Computed values

With one-shot HSE06 on r2SCAN+rVV10 orbitals and geometries, we obtain for a free-standing (001) film of 6 cation layers cut from θ (C2/m) Al2O3 (indexed on a 11.8 × 2.9 × 5.6 Å cell, 2×1 cell, with 3 H2O taken up on each face per 34 Å² cell) (remark: not checked against measurements) an energy above the bulk α polymorph (corundum, R-3c) plus free H2O at 0 K of -24.2 meV per cation and an energy of the crystal that it was cut from relative to the bulk α (corundum, R-3c) phase of 45.1 meV per cation.